Calculated properties

When LiNi₃C in Pm3̄m is calculated with DFT-PBEsol, the magnetization M is 0.10 μB/atom. When MnIn₂S₂Se₂ in C2 (↑↑↓ spin order) is calculated with LDA+U, the magnetization M is 0.24 μB/atom. When Ni₂SiO₄ in Fd3̄m (+1% (001) biaxial strain) is calculated with DFT-HSE06, the magnetization M is 0.57 μB/atom. When B2 NpSe is calculated with DFT-HSE06, the magnetization M is 2.48 μB/atom.